Calculated properties

Task: estimate the r²SCAN result for InHfZr4N4 [Cm].
Answer: average volume per atom 14.7 Å^3/atom

Task: estimate the LAK result for GaAl2N2As [P3m1].
Answer: near-Fermi-level density of states (DOS, window half-width ≈ 0.4 eV) 0.099 states/eV per atom

Task: estimate the HSE06 result for UPt2Si2 [I4/mmm].
Answer: magnetic moment 0.05 Bohr magnetons per atom

Task: estimate the rev-vdW-DF2 result for ordered Mg0.5Cd0.5GeO2 [Pmm2].
Answer: average volume per atom 14.8 Å^3/atom

Q: What does PBEsol give for Pd3Mg7 [Im-3m]?
A: The enthalpy of formation is -0.40 eV/atom.

Task: estimate the HSE06+D3 result for SO2 [Aea2].
Answer: computed minimum direct band gap 5.176 eV and median optical transition energy 11.68 eV

Q: What does PBEsol give for H8NC3Cl [P21/c] (+1.2% uniaxial strain along [010])?
A: The directionally averaged hole effective mass (harmonic mean) is 2.879 m_e, the strain energy is 0.049 meV per atom and the uniaxial stress (tension positive) is 0.131 GPa.

Task: estimate the PET-OMAD-S (machine-learned potential) result for Cs3NaTe4 [Immm] (-1.6% uniaxial strain along [001]).
Answer: average volume per atom 46.2 Å^3/atom

Q: What does MACE-MPA-0 (machine-learned potential) give for Cs2RhCl4IBr [I4mm] (remark: doubtful: it relaxed to a cell whose proportions differ from the given one's by over 8%; without LO-TO splitting)?
A: The highest phonon wavenumber at q = 0 (without LO–TO splitting) is 261 cm-1.

Q: What does r2SCAN+D4+SOC give for C2H12Tl2N2 [P21/c] (remark: doubtful)?
A: The average electron effective mass is 1.03 m_e.

Q: What does PBEsol give for Hf2Nb3RuN6 [Amm2]?
A: The computed band-gap energy is 0.00 eV.

Q: What does BEEF-vdW give for MgCd5S4Te2 [P3m1] (remark: without LO-TO splitting)?
A: The highest phonon wavenumber at q = 0 (without LO–TO splitting) is 357 cm-1.

Task: estimate the PBEsol result for In2Sn [Fm-3m] (on the lattice of In2Ge).
Answer: lowest optical-branch frequency at the BZ center (negative for an imaginary mode) 114.4 cm-1

Task: estimate the vdW-DF2 result for Ba2Sr4N3H3 [C2/m] (remark: doubtful).
Answer: directionally averaged hole effective mass (harmonic mean) 3.556 m_e

Q: What does rev-vdW-DF2 give for Li3AgI4 [Amm2]?
A: The directionally averaged hole effective mass (harmonic mean) is 0.841 m_e.

Q: What does PBEsol give for Fe2Co [P-3m1] (-1.2% biaxial strain in the (0001) plane)?
A: The computed band-gap energy is 0.00 eV.

Q: What does SevenNet-l3i5 (machine-learned potential) give for Ni2CuAl5 [Imm2]?
A: The average volume per atom is 13.4 Å^3/atom.

Task: estimate the r²SCAN result for LaAuCdAs2 [P3m1].
Answer: average volume per atom 24.7 Å^3/atom

Q: What does HSE06+D3 give for SeO2 [Pmc21] (-0.75% biaxial strain in the (100) plane)?
A: The strain perpendicular to the (100) plane is 0.058 %.

Q: What does MS0 give for TiMnFe4 [F-43m] (+1.12% shear strain between [001] and [110]) (remark: doubtful)?
A: The computed band-gap energy is 0.00 eV.

Q: What does PBEsol give for CdMnS2 [Cm] (remark: doubtful)?
A: The directionally averaged hole effective mass (harmonic mean) is 0.860 m_e.

Q: What does PBEsol+DMFT give for Ru2Ir3Ag3 [Pmm2]?
A: The largest screened d-shell local moment in the paramagnetic phase is 0.404 Bohr magnetons, the highest instantaneous on-site magnetic moment of the d electrons is 1.616 Bohr magnetons and the m*/m_band is 1.212.

Q: What does MACE-MPA-0 (machine-learned potential) give for Zr3TiS [Pm-3m]?
A: The B_0 is 107 GPa.

Task: estimate the PBEsol result for BeCu2PbSe4 [Ama2].
Answer: average volume per atom 22.0 Å^3/atom

Task: estimate the AM05 result for post-perovskite Mn2O3 [Cmcm].
Answer: magnetic moment 1.54 Bohr magnetons per atom

Task: estimate the r2SCAN+rVV10 result for CTe2 [Pa-3].
Answer: average volume per atom 35.5 Å^3/atom

Task: estimate the HLE17 result for CdSiN2 [I-42d] (-1.2% biaxial strain in the (001) plane).
Answer: computed minimum direct band gap 2.907 eV

Q: What does rSCAN give for Cu2AuIn [P4/mmm] (remark: doubtful: it includes the strain energy of another functional's geometry)?
A: The enthalpy of formation is -0.06 eV/atom.

Task: estimate the HSE06 result for RuNi3Cu4 [Cmm2].
Answer: magnetic moment 0.53 Bohr magnetons per atom

Q: What does r2SCAN+D3(BJ) give for PdTeI2 [P21/m] (remark: doubtful: this method may have relaxed the cell to another structure than the given one)?
A: The distance from palladium to the closest atom in its first coordination shell is 2.608 Å and the largest Pd–ligand distance in the first coordination shell is 2.843 Å.

Q: What does r²SCAN give for SnPbGe2 [Pmc21]?
A: The ρ is 6.474 g cm⁻³, the mean nearest-neighbor separation is 2.674 Å, the a-axis lattice constant is 4.389 Å, the lattice constant b is 7.614 Å, the unit-cell edge length c is 7.232 Å and the average distance from the Pb site to its 4 nearest neighbors is 2.732 Å.

Task: estimate the r²SCAN result for ordered Zr0.5Ti0.5TaSi2Ge2 [Pmm2].
Answer: average volume per atom 16.6 Å^3/atom